Calculated properties

HSE06 predicts that CdHg2ZnTe4 (space group P-4m2) (+1% biaxial strain in the (110) plane) has a lowest zone-center optical phonon frequency (negative if imaginary) of 25.11 cm-1.